DFT results

Within HSE06 hybrid DFT, HfNi₂Ru₄Zn in Amm2 is found to have a DOS near EF (about ±0.2 eV) of 0.624 states/eV per atom.

Within DFT (PBEsol), Ga₃Al₃N₅P in Pmm2 (-1.5% uniaxial deformation along [010], cell otherwise fixed) is found to have a power reflection coefficient at 589 nm of 18.49 %, an optical constant n at 589 nm of 2.504, an Im(ñ) at 589 nm of 0.102, an optical constant n at 193 nm of 2.491 and an Im(ñ) at 193 nm of 1.904.

Ca₂GdIn₉ in I4/mmm was studied in DFT (PBEsol), where its ΔHf equals -0.40 eV per atom.

TaGe2 in I4/mmm was studied in DFT (PBEsol), where its bulk modulus K equals 164 GPa.